Computed values

Compound; Case; Theory; Remark; Result
Cu_Si in IrSi(011) (Si termination, depth 4.5 Å); axes b < a < c; r²SCAN+rVV10 on rescaled rev-vdW-DF2 geometries; the same calculation in rev-vdW-DF2 missed its lab check on pure metals; substitution energy (Cu taken from solid Cu, Si returned to solid Si) 2.73 eV
gaseous CuCp(C2H4)⁻; doublet, rearranged, anion of: (cyclopentadienyl)(ethylene)copper; ωB97X-D3(BJ); the ion is at best metastable; shortest Cu-C distance 2.004 Å
N on O's site in amorphous InGaZnO4 (cooled at 3 K/ps); at an O site originally bonded to Ga at 1.88 Å, Zn at 2.02 Å, Zn at 2.10 Å, In at 2.29 Å, Fermi level at the conduction band minimum, against ½N2 and ½O2; DD-PBE0; "a learned potential made the glass; not checked against measurements, and a related check on crystals missed; one site in one model; includes a lasting rearrangement of the glass"; formation energy (charge +1) 5.21 eV
amorphous oxide with a metal composition of In:Ga:Zn = 2:1:3; "In atom (neighbours O at 2.11, 2.17, 2.18, 2.19, 2.21 and 2.23 Å; nearest metal Zn at 2.88 Å; 3.48 Å from the defect) at an O vacancy holding one H (charge 0; as H on metal; the missing O was bonded to 2 In and 2 Zn; nearest metals Zn at 1.9 Å, In at 2.0 Å, Zn at 2.0 Å, In at 2.5 Å and In at 3.5 Å)"; r²SCAN; "a learned potential made the glass; it may ionize in a larger cell; this form is never the stable one in HSE06"; "net s spin on the atom (in its PAW sphere) 0.002 electrons; net p spin on the atom (in its PAW sphere) 0.000 electrons; net d spin on the atom (in its PAW sphere) 0.000 electrons"
hexagonal wurtzite AlN; (0001) film at -3% biaxial strain; r²SCAN+rVV10; not checked against measurements; longitudinal sound speed along c at open circuit 11.93 km/s
protolytic elimination of HCl from CuCl + HI to form CuI in the gas phase; -; collision theory for hard spheres 5 Å across; "not checked against measurements; no saddle was found, and the real rate may be far lower"; "log10 of an upper bound on the rate constant in cm³ molecule⁻¹ s⁻¹ (100 °C, high-pressure limit) -9.5; log10 of an upper bound on the rate constant in cm³ molecule⁻¹ s⁻¹ (200 °C, high-pressure limit) -9.5; log10 of an upper bound on the rate constant in cm³ molecule⁻¹ s⁻¹ (300 °C, high-pressure limit) -9.4; log10 of an upper bound on the rate constant in cm³ molecule⁻¹ s⁻¹ (400 °C, high-pressure limit) -9.4"
the reaction CH3CH2CH2CH3* → CH3CH2CH2CH2* + H* on Ru/Si-terminated CsCl-type RuSi(110); -; optB88-vdW//rev-vdW-DF2; the same calculation in rev-vdW-DF2 missed its lab check; "activation barrier from the adsorbed reactant 1.14 eV; energy of the transition state relative to the gas-phase reactant 0.61 eV"
amorphous Al2O3 with 7.2 F atoms/nm²; C atom (bonded to 2 C and N) of intact adsorbed aniline, coverage 0.90 per nm²; r²SCAN+rVV10; "one small patch, and a learned potential made the glass; the surface is metastable, as it has a lower form; a bond of the surface opens"; "bond length C-C 1.39 Å; bond length C-N 1.45 Å; height above the adsorbate-free surface's top heavy atom 0.5 Å"